Computed values

ZrTiNi2Pd2 [Cmmm], 1 + 1 superlattice by vdW-DF-cx -> electronic density of states near the Fermi level (within about 0.4 eV) 0.779 states/eV per atom